Within r2SCAN+rVV10//rev-vdW-DF2, the decomposition of adsorbed Al(N(CH3)2)Cl2 to adsorbed AlCl2 and N(CH3)2 on aluminum-terminated Al3Ta(110) (remark: the same calculation in rev-vdW-DF2 missed its lab check) is found to have a reaction barrier measured from the adsorbed reactant of 1.24 eV and an E_a,app (from the gas-phase reactant) of -1.67 eV.
Within B2GP-PLYP-D3(BJ)//ωB97X-D3(BJ), the gas-phase DEA reaction RuCl3(OH) + e⁻ → RuCl2(OH)⁻ + Cl (remark: not checked against measurements) is found to have a 0 K thermochemical threshold energy of -0.28 eV.
Within r2SCAN with semicore states, a Ga atom (bonded to 4 O at 1.79 to 1.87 Å) in amorphous gallium-zinc oxide (5:1 Ga:Zn) (pristine, quenched model 2) (remark: such values missed their lab check; a learned potential made the glass) is found to have a ⁷¹Ga quadrupolar coupling constant C_Q of -20.2 MHz.
Within transition-state theory on rev-vdW-DF2//r2SCAN+rVV10, the reaction O-H* + Ru(EtCp)2 → O-Ru(EtCp)* + EtCpH (Ru(EtCp)2 = bis(ethylcyclopentadienyl)ruthenium) at a full inhibitor layer of aniline (bound by aniline + OH* → C6H6N* + H2O; 4.2 per nm²), less one molecule per cell, on OH-terminated amorphous HfO2 (6.7 OH nm⁻²) (1.19 nm² supercell, gas pressure 10 Pa) (remark: not checked against measurements; no saddle was found; one patch of a glass that a learned potential made; the products lie above the transition state; with estimated vibrations) is found to have a log10 of net reaction events per site per second at 150 °C, disregarding competing reactions of -15.9, a log10 of net reaction events per site per second at 250 °C, disregarding competing reactions of -12.4 and a log10 of net reaction events per site per second at 350 °C, disregarding competing reactions of -10.4.
Within RPBE//r2SCAN+rVV10, a full inhibitor layer of acetic acid (bound by AcOH → C2H3O2* + ½ H2) on bare Ru(0001) (1.57 nm² cell, 7.6 molecules per nm²) (remark: r2SCAN+rVV10 missed its lab check on layers' densities and losses) is found to have an average reaction energy per molecule of -0.14 eV and a reaction energy of putting back the most weakly held molecule of 0.82 eV.
the reaction InCl2(AsH3)(g) → InCl(AsH3)(g) + Cl(g) was studied in r2SCAN-D4//ωB97X-D3(BJ) (remark: not checked against measurements), where its D_0 equals 2.26 eV.
H trapped at a vacancy of Nb in NbAl3 (space group I4/mmm) (H coordinated by 4 Al, vacancy formation energy included, H referenced to H2 gas and removed Nb to elemental Nb) was studied in RPBE on rescaled r2SCAN geometries (remark: not checked against measurements), where its solution energy E_sol excluding zero-point energy equals 2.79 eV and its heat of solution with the ZPE correction calculated in r2SCAN equals 2.78 eV.
gaseous CoF2(OH) (name: difluoro(hydroxo)cobalt) was studied in binary-encounter-Bethe (BEB) theory on Hartree-Fock orbitals with an ωB97M-V threshold (remark: not checked against measurements; Hartree-Fock's electronic state may differ from DFT's), where its electron-impact ionization rate constant (Maxwellian EEDF, T_e = 2 eV) equals 2.1e-17 m³/s, its electron-impact ionization rate constant (Maxwellian EEDF, T_e = 3 eV) equals 3e-16 m³/s, its electron-impact ionization rate constant (Maxwellian EEDF, T_e = 5 eV) equals 3.2e-15 m³/s and its electron-impact ionization rate constant (Maxwellian EEDF, T_e = 10 eV) equals 2.5e-14 m³/s.
the gas-phase DEA reaction InO2 + e⁻ → InO + O⁻ was studied in r2SCAN-D4//ωB97X-D3(BJ) (remark: not checked against measurements), where its 0 K thermochemical threshold energy equals 1.28 eV.
CaCu2Ge2 (space group I4/mmm) (orientation-averaged, single crystal, diffuse surface scattering (p = 0)) was studied in PBEsol + a Boltzmann size-effect model (remark: not checked against measurements; its bulk resistivity comes from a calculation that missed its lab check), where its square-wire resistivity at 295 K and 5 nm linewidth equals 35.2 micro-ohm cm, its square-wire resistivity at 295 K and 10 nm linewidth equals 22.6 micro-ohm cm, its square-wire resistivity at 295 K and 20 nm linewidth equals 16.2 micro-ohm cm and its square-wire resistivity at 295 K and 50 nm linewidth equals 12.5 micro-ohm cm.
a free-standing (100) slab of antipolar orthorhombic (Pbca) ZrO2 with 8 cation layers (indices in the a, b, c = 10.1, 5.3, 5.1 Å setting, adsorbate-free) was studied in r2SCAN+rVV10 (remark: not checked against measurements), where its mean nearest-neighbor cation–anion distance in cation layer 1 from the surface (two-face average) equals 2.088 angstrom, its mean nearest-neighbor cation–anion distance in cation layer 2 from the surface (two-face average) equals 2.147 angstrom, its mean nearest-neighbor cation–anion distance in cation layer 3 from the surface (two-face average) equals 2.154 angstrom and its mean nearest-neighbor cation–anion distance in cation layer 4 from the surface (two-face average) equals 2.151 angstrom.
An O atom (of a hydroxyl; neighbours In at 2.13 Å (which has 6 O), In at 2.42 Å (5 O), In at 2.50 Å (6 O), In at 2.62 Å (5 O); H at 1.014 Å; 1.01 Å from the defect) at interstitial H (charge -1; as a hydroxyl; nearest metals In at 2.5 Å, In at 2.6 Å, In at 2.6 Å, In at 2.7 Å and In at 3.0 Å) in amorphous indium-zinc oxide (5:1 In:Zn) was studied in r2SCAN meta-GGA (remark: not checked against measurements; a learned potential made the glass; it may ionize in a larger cell; metals trap two of the electrons, and in HSE06 such forms are almost never as stable as charge +1; includes a lasting rearrangement of the glass; without the cell's charged background, about 0.2 eV higher per unit of positive charge; with the core hole its sign may differ), where its initial-state O 1s core-level binding energy shift relative to the O average in the defect-free film equals -0.04 eV and its defect-induced initial-state shift in the O 1s binding energy of the same atom equals 0.06 eV.
Within transition-state theory on HSE06-D3(BJ)//r2SCAN+rVV10 with a CCSD(T) cluster correction, the etch step (*O)3SiF + CF4(g) → (*O)2SiF2 + *OCF3 (CF4 breaking the Si-O back bond) on (101)-oriented SiO2 in the alpha-cristobalite phase with 4.9 surface F atoms per nm² (A_cell = 1.63 nm²) (remark: r2SCAN+rVV10 missed its lab check on barriers) is found to have a log10 of the reaction rate per free site in s⁻¹ from the gas phase at 1 Torr and 25 °C of -60.9, a log10 of the reaction rate per free site in s⁻¹ from the gas phase at 1 Torr and 250 °C of -33.7, a log10 of the reaction rate per free site in s⁻¹ from the gas phase at 1 Torr and 600 °C of -19.1, a log10 of the rate constant in s⁻¹ for passage from the adsorbed state through the TS at 25 °C of -53.0 and a log10 of the rate constant in s⁻¹ for passage from the adsorbed state through the TS at 250 °C of -25.2.
the P–Rh pair (neutral atoms, isolated) (lowest state found, impact parameter b = 0, vs. E_cm) was studied in scalar-relativistic PBE0 (remark: not checked against measurements), where its classical turning point at 1 eV equals 1.601 angstrom, its classical turning point at 3 eV equals 1.538 angstrom, its classical turning point at 10 eV equals 1.406 angstrom, its classical turning point at 30 eV equals 1.227 angstrom, its classical turning point at 100 eV equals 0.996 angstrom and its classical turning point at 300 eV equals 0.777 angstrom.
the aqueous equilibrium [ScF4(H2O)2]⁻ + F⁻ ⇌ [ScF5(H2O)]²⁻ + H2O was studied in ωB97M-V/SMD//B3LYP-D4 with no outer waters (remark: this method missed its lab check; the method's mean absolute error on like measurements is 8.1 log units), where its log10 of the association constant at 25 °C equals 10.6 and its standard Gibbs free energy of reaction at 25 °C equals -60.5 kJ mol⁻¹.
an O vacancy with added 2 H near the interface of amorphous Al2O3 on amorphous InGaZnO4 (1.4 Å into the amorphous Al2O3 from interface 2) was studied in HISS (remark: one site in one model; the passivant doesn't stay bonded at the defect; includes a wider rearrangement of the stack; an unsure charge correction; the same calculation in HSE06 missed its lab check), where its (+4/+2) charge transition level above the a-InGaZnO4 VBM equals 2.98 eV.
Within r2SCAN+rVV10, polar orthorhombic (Pca21) ZrO2 with uncompensated vacancies on 6.25% of the O sites (stress-free, Zr32O60 cell) is found to have a V per cation of 33.61 Å^3 and a mean polar displacement of the anions from their fluorite sites of 0.328 angstrom.
zinc blende Al0.83Sc0.17N with Y on 12.5% of the cation sites (stress-free, one quasi-random Al34Sc8Y6N48 cell) was studied in HSE06 on r2SCAN+rVV10 geometries (remark: not checked against measurements), where its ΔE relative to wurtzite equals 107.6 meV per formula unit.
A C atom occupying a N lattice site adjacent to a P atom occupying a Si lattice site in beta-Si3N4 (most stable geometry for each charge state) was studied in HSE06 hybrid DFT (remark: its two charges lie on unlike sites or axes; not checked against measurements), where its transition level ε(0/+1) measured from the VBM equals 1.01 eV, its linear pressure coefficient of ε(+1/0) − E_VBM equals -5 meV/GPa and its rate of change with pressure of E_C − E_T for the (+1/0) level equals 19 meV/GPa.
the AbA CaC AbA CaC AbA stacking polytype of 5-layer MoSe2 (stacking notation starts at the bottom, capitals mark anions) was studied in r2SCAN+rVV10 (remark: not checked against measurements), where its conduction band edge at a fraction 0.56 of the path from Γ to K with respect to the vacuum level above the slab equals -4.154 eV, its wavefunction weight on layer 1 from the bottom at the conduction band edge E_c equals 8 %, its wavefunction weight on layer 2 from the bottom at the conduction band edge E_c equals 28 %, its wavefunction weight on layer 3 from the bottom at the conduction band edge E_c equals 29 %, its wavefunction weight on layer 4 from the bottom at the conduction band edge E_c equals 28 % and its wavefunction weight on layer 5 from the bottom at the conduction band edge E_c equals 8 %.
Within r2SCAN meta-GGA, Sn substituting for Ru at the Σ5 (310)[001] symmetric tilt grain boundary in CsCl-type RuAl (most stable site, one solute atom per 0.84 nm²) is found to have a closest Sn-Al separation at the solute atom of 2.55 angstrom, a closest Sn-Ru separation at the solute atom of 2.58 angstrom, a Sn solute charge from Bader analysis of -0.01 e, a Hirshfeld magnetic moment of the Sn solute of 0.00 μ_B and a Voronoi volume of the Sn solute of 17.1 Å^3.
Intact adsorbed H2O2 on bare NiAl(110) (coverage 1.08 per nm²) was studied in r2SCAN on r2SCAN+rVV10 geometries (remark: at best metastable, as a reacted form is lower), where its work function Φ of the adsorbate/substrate system equals 4.79 eV.
Within r2SCAN+rVV10, Hf0.5Zr0.5O2, polar orthorhombic phase (Pca21) ((111) thin film under 0% biaxial strain, one quasirandom Hf16Zr16O64 supercell) is found to have a crystallographic density of 8.271 g/cm³ and an effective polar phonon wavenumber of 310 cm-1.
Within ωB97M-V/SMD//B3LYP-D4 with 12 explicit outer waters plus a DLPNO-CCSD(T) correction found without them, [In(C3H4N2)(H2O)5]³⁺(aq) ⇌ [In(C3H4N2)(OH)(H2O)4]²⁺(aq) + H⁺(aq) (ligand, in any protonation state: pyrazole) (remark: the same calculation in ωB97M-V/SMD missed its lab check; the method's mean absolute error on like measurements is 1.9 log units; a structure keeps a stray imaginary mode) is found to have a pKa (25 °C) of 1.2.
gaseous HfI4 was studied in PBE0-D3(BJ), where its total dipole moment equals 0.00 D, its energy of the highest occupied molecular orbital equals -7.90 eV, its calculated frontier orbital energy gap equals 5.34 eV, its ZPE equals 6.4 kJ mol⁻¹, its molar entropy under standard conditions of pressure, 298 K equals 426 J/(mol K) and its wavenumber of the strongest IR-active mode in the harmonic approximation equals 218 cm-1.
The reaction AlMe3 → AlMe2* + Me* (AlMe3 = trimethylaluminium) at a full inhibitor layer of acetic acid (bound by AcOH → C2H3O2* + ½ H2; 7.4 per nm²), less one molecule per cell, on bare W(110) surface (in-plane cell area 1.48 nm²) was studied in rev-vdW-DF2//r2SCAN+rVV10 (remark: not checked against measurements; from a constrained structure, not a true saddle; the inhibitors move aside, over an unknown barrier; the true top may be higher), where its transition-state energy referenced to the reactants at infinite separation equals 1.46 eV and its E_TS − E_IS, with the adsorbed state as initial state (IS) equals 1.46 eV.
Al/Ti co-doped HfO2 (6.25/3.12 cat.%, antipolar o-phase, Pbca) with 1.56% of its O sites vacant for charge balance (zero stress, one Hf29Al2TiO63 special quasirandom structure (SQS)) was studied in r2SCAN+rVV10, where its ECN of O equals 3.4 and its mean bond length at O sites equals 2.108 angstrom.
gaseous MnO2Cl (name: chlorodioxomanganese) was studied in r2SCAN-D4//ωB97X-D3(BJ) (remark: not checked against measurements; the double hybrid and the other functionals disagree; a ground state's spin is unsure), where its vertical ionization energy equals 10.88 eV, its AIE equals 10.72 eV and its AEA equals 3.01 eV.
Within ωB97X-D3(BJ), gaseous TaMeCl2⁻ (doublet, anion of: dichloro(methyl)tantalum) (remark: a ground state's spin is unsure) is found to have a Ta partial atomic charge (Hirshfeld) of -0.02 e, a Hirshfeld partial charge on the methyl (Me) ligand of -0.32 e, a lowest Hirshfeld partial charge on any Cl atom of -0.34 e, a maximum Cl partial atomic charge (Hirshfeld) of -0.32 e, a Hirshfeld spin on Ta of 0.90 and a Hirshfeld spin population ρ_s(CH₃) of 0.04.
Within ωB97M-V//ωB97X-D3(BJ), the gas-phase dissociative ionization e⁻ + GaMe(OAc) → Ga(OAc) + CH3⁺ + 2 e⁻ (remark: not checked against measurements) is found to have a 0 K thermochemical threshold energy of 10.75 eV.
Within r2SCAN with a full core hole, an O atom (neighbours Ga at 1.87 Å (which has 4 O), Zn at 1.94 Å (5 O), Zn at 2.07 Å (4 O)) in InGaZnO4 in the amorphous state (sample 5, generated by quenching, no defect introduced, smeared by 1 eV, energy axis anchored to the peak position measured for ZnO) (remark: not checked against measurements; a learned potential made the glass) is found to have a X-ray absorption cross-section σ at O K-edge peak 1 of 3 of 1.26 Mb, an O K-edge XAS peak cross-section (peak 2 of 3) of 0.52 Mb and an O K-edge XANES peak cross-section (peak 3 of 3) of 0.55 Mb.
Within optB88-vdW//rev-vdW-DF2, the reaction Ni(CO)4* → Ni(CO)3* + CO* on Ni/Si-terminated NiSi(111) (remark: this method puts whole depositions too far uphill) is found to have a reaction energy for separately adsorbed reactants and products of -0.66 eV.